Computed values

t-HfO2 (110) slab in vacuum (P42/nmc, 6 cation layers), indexed on a 3.6 × 3.6 × 5.2 Å cell, with 1 H2O taken up on each face per 26 Å² cell / PBEsol on r²SCAN+rVV10 geometries (remark: not checked against measurements; it may have no barrier to the lower form; only metastable) / E_form from bulk monoclinic P21/c and free molecular H2O at 0 K 329.5 meV per cation
a free-standing (110) film of 2 cation layers cut from tetragonal (P42/nmc) ZrO2, indexed on a 3.6 × 3.6 × 5.2 Å cell, with 2 H2O taken up on each face per 26 Å² cell / LDA on r²SCAN+rVV10 geometries (remark: not checked against measurements) / E_form from bulk monoclinic P21/c and free molecular H2O at 0 K -450.8 meV per cation / bulk energy of the parent phase with respect to monoclinic P21/c bulk 54.7 meV per cation
a free-standing (001) film of 6 cation layers cut from antipolar orthorhombic (Pbca) Hf0.5Zr0.5O2, indexed on a 10.0 × 5.2 × 5.1 Å cell, Hf and Zr in alternate planes, with 2 H2O taken up on each face per 53 Å² cell / LDA on r²SCAN+rVV10 geometries (remark: not checked against measurements) / E_form from bulk monoclinic P21/c and free molecular H2O at 0 K 157.6 meV per cation / bulk energy of the parent phase with respect to monoclinic P21/c bulk 27.2 meV per cation